Within PBEsol, MoTiN<sub>2</sub> (Cc) (+0.75% (100) biaxial strain) is found to have a cell volume per atom of 9.7 A^3/atom.
ordered Sn$_{0.5}$Ge$_{0.5}$ScSbS$_4$ (C222, No. 21) (+3% equibiaxial strain in (001)) was studied in PBE, where its theoretical VBM–CBM gap equals 0.17 eV.
RuTaO<sub>4</sub> (P2<sub>1</sub>/c) was studied in PBE, where its magnetization M equals 0.16 μ_B/atom.
ZrHfCo<sub>4</sub>Si<sub>4</sub> (Cmmm) (uniaxially strained by +3% along [010]) was studied in AM05, where its N(E) within ~0.2 eV of E<sub>F</sub> equals 0.501 states/eV per atom.